Compound  System  Method  Remark  Trap energy ET − EV for the 0/-1 transition, with EV of 4H-SiC [eV]  E_CBM − ε(0/-1) in 4H-SiC [eV]  (0/-1) charge transition level above the VBM of amorphous SiO2 [eV]  Conduction band minimum of amorphous SiO2 minus the (0/-1) charge transition level [eV]  Trap energy ET − EV for the -1/-2 transition, with EV of 4H-SiC [eV]  E_CBM − ε(-1/-2) in 4H-SiC [eV]
C vacancy near the interface of SiO2 on 4H-SiC(11-20)  4H-SiC region, 6.8 Å from interface no. 2, 4 Si in the site's first coordination shell  hybrid DFT (HSE06)  one site in one model; a metastable level; this method missed its lab check  2.81  0.33  4.94  2.53  2.72  0.41